LDA predicts that Cu3Au-type TaIr$_3$ has a DOS within ~0.2 eV of E$_F$ of 0.360 states/eV per atom and an average v$_F$ of 6.225 10⁵ m/s.